GGA-PBEsol predicts that the (10-10) surface of Y2Cu6Al (P-3m1) (13.9 Å film) (remark: doubtful) has an electronic density of states near the Fermi level (within about 0.2 eV) of 0.597 states/eV per atom.
r2SCAN+SOC predicts that a tetragonal Ti2Ge(001) slab (I4/mmm) (21.4 Å film) has an electronic density of states near the Fermi level (within about 0.2 eV) of 1.035 states/eV per atom.
HSE12 predicts that MgSc2Hf (R-3m) has an electronic density of states near the Fermi level (within about 0.2 eV) of 0.726 states/eV per atom and a mean carrier speed at the Fermi energy of 2.918 10⁵ m/s.
GGA-PBEsol predicts that a (11-20) film of YbHg2 (about 10 Å thick, with Au for the outermost Hg) (remark: doubtful) has an electronic density of states near the Fermi level (within about 0.2 eV) of 1.534 states/eV per atom.
BEEF-vdW gives a hexagonal Co3Ni2Ag(11-20) slab (P-6m2) (7.6 Å film) an electronic density of states near the Fermi level (within about 0.2 eV) of 1.167 states/eV per atom, a spin polarization around the Fermi energy of -74.75 % and a maximum spin magnetic moment on a single atom of 1.888 μB.
r2SCAN+rVV10 predicts that the (100) surface of LaRhNiGa2 (P4/nmm) (4.3 Å film) (remark: doubtful) has an electronic density of states near the Fermi level (within about 0.2 eV) of 0.475 states/eV per atom.
r²SCAN gives a film with its surfaces parallel to the (010) planes of ordered InP0.4Sb0.6 (about 9 Å thick (on the ordered crystal's own axes), with Al for the outermost In) an electronic density of states near the Fermi level (within about 0.2 eV) of 0.411 states/eV per atom.
r²SCAN predicts that a tetragonal Ta3Ge2(100) slab (P4/mbm) (3.4 Å film) has an electronic density of states near the Fermi level (within about 0.2 eV) of 0.941 states/eV per atom.
HSE predicts that cubic TaMn (Pm-3m) has an electronic density of states near the Fermi level (within about 0.2 eV) of 0.176 states/eV per atom and a mean carrier speed at the Fermi energy of 8.372 10⁵ m/s.
HSE predicts that a monoclinic Y2Cu2O5(100) slab (C2/m) (17.2 Å film) has an electronic density of states near the Fermi level (within about 0.2 eV) of 0.202 states/eV per atom.
LDA predicts that a film with its surfaces parallel to the (110) planes of Zr2Al3 (about 9 Å thick ({210} on the underlying cubic axes), with Ga for the outermost Al) has an electronic density of states near the Fermi level (within about 0.2 eV) of 0.824 states/eV per atom.
GGA-PBEsol gives hexagonal Hf3Ir2CuAl3 (P-62m) (remark: doubtful) an electronic density of states near the Fermi level (within about 0.2 eV) of 0.360 states/eV per atom.
LDA gives a monoclinic Ba2SrTaO6(010) slab (C2/m) (9.1 Å film) an electronic density of states near the Fermi level (within about 0.2 eV) of 1.005 states/eV per atom.
LDA predicts that a tetragonal MnPd4Cu4(100) slab (I4/mmm) (7.9 Å film) has an electronic density of states near the Fermi level (within about 0.2 eV) of 0.521 states/eV per atom, a spin polarization around the Fermi energy of -4.48 % and a maximum spin magnetic moment on a single atom of 3.703 μB.
GGA-PBEsol predicts that tetragonal YCuAs2 (I4/mmm) has an electronic density of states near the Fermi level (within about 0.2 eV) of 0.201 states/eV per atom, a VRH shear modulus G of 60.38 GPa, a modulus of elasticity (Hill average) of 150.8 GPa, a stiffness matrix element C11 of 187.7 GPa, a stiffness matrix element C12 of 65.51 GPa and a stiffness matrix element C13 of 64.52 GPa.
r2SCAN+SOC gives the (111) surface of Hf6Al2N (Fm-3m) (20.1 Å film) an electronic density of states near the Fermi level (within about 0.2 eV) of 0.883 states/eV per atom.
r2SCAN+D3(BJ)-ATM+SOC predicts that an orthorhombic Ru2PtCuAl2(100) slab (Cmmm) (8.3 Å film) has an electronic density of states near the Fermi level (within about 0.2 eV) of 0.915 states/eV per atom.
LDA gives tetragonal RuS (P4/nmm) an electronic density of states near the Fermi level (within about 0.2 eV) of 0.330 states/eV per atom and a mean carrier speed at the Fermi energy of 4.755 10⁵ m/s.
HSE predicts that BaCaZnIn (F-43m) has an electronic density of states near the Fermi level (within about 0.2 eV) of 0.591 states/eV per atom and a mean carrier speed at the Fermi energy of 5.516 10⁵ m/s.
r2SCAN+rVV10 gives an orthorhombic NbMoSi(001) slab (Pnma) (16.1 Å film) an electronic density of states near the Fermi level (within about 0.2 eV) of 0.739 states/eV per atom.
GGA-PBEsol predicts that a hexagonal Nb4B2SnAs(11-20) slab (P-6m2) (8.3 Å film) has an electronic density of states near the Fermi level (within about 0.2 eV) of 0.578 states/eV per atom.
GGA-PBEsol predicts that a film with its surfaces parallel to the (100) planes of La5Ir2Zn5 (about 12 Å thick (on the ordered crystal's own axes), with Sc for the outermost La) has an electronic density of states near the Fermi level (within about 0.2 eV) of 0.871 states/eV per atom.
GGA-PBEsol predicts that an orthorhombic Y4ZnGa3(100) slab (Imm2) (6.0 Å film) has an electronic density of states near the Fermi level (within about 0.2 eV) of 1.195 states/eV per atom.
GGA-PBEsol gives YIrZn (Cmcm) an electronic density of states near the Fermi level (within about 0.2 eV) of 0.477 states/eV per atom, a VRH shear modulus G of 51.64 GPa, a modulus of elasticity (Hill average) of 136.8 GPa, an isotropic Poisson ratio (VRH) of 0.324, a polycrystalline longitudinal elastic wave velocity vl of 4.365 km/s and an aggregate shear-wave velocity VS of 2.226 km/s.
v2-sregTM predicts that monoclinic LaZnAl (C2/m) has an electronic density of states near the Fermi level (within about 0.2 eV) of 0.507 states/eV per atom.
r²SCAN predicts that a rhombohedral PtNi2Si3(11-20) slab (R3m) (5.6 Å film) has an electronic density of states near the Fermi level (within about 0.2 eV) of 0.408 states/eV per atom.
vdW-DF2 gives a rhombohedral ScFe6Ge4(0001) slab (R-3m) (13.1 Å film) (remark: not the ground state) an electronic density of states near the Fermi level (within about 0.2 eV) of 1.014 states/eV per atom, a spin polarization around the Fermi energy of -24.40 % and a maximum spin magnetic moment on a single atom of 2.080 μB.
SG4 predicts that tetragonal W5RuIr4 (P4/mmm) has an electronic density of states near the Fermi level (within about 0.2 eV) of 0.581 states/eV per atom.
BEEF-vdW gives the (110) surface of MgScRhZn (F-43m) (11.3 Å film) an electronic density of states near the Fermi level (within about 0.2 eV) of 0.731 states/eV per atom.
GGA-PBEsol gives tetragonal Ni8Al (I4/mmm) an electronic density of states near the Fermi level (within about 0.2 eV) of 1.345 states/eV per atom, a spin polarization around the Fermi energy of -55.62 %, a VRH shear modulus G of 100.3 GPa, a modulus of elasticity (Hill average) of 261.1 GPa, a stiffness matrix element C11 of 385.0 GPa and a stiffness matrix element C12 of 92.71 GPa.
r²SCAN gives a cubic ZrNbMn2(110) slab (Fm-3m) (4.4 Å film) an electronic density of states near the Fermi level (within about 0.2 eV) of 0.886 states/eV per atom, a spin polarization around the Fermi energy of -9.70 % and a maximum spin magnetic moment on a single atom of 3.167 μB.
WC predicts that a tetragonal HfTaNb(100) slab (I4mm) (8.4 Å film) has an electronic density of states near the Fermi level (within about 0.2 eV) of 1.230 states/eV per atom.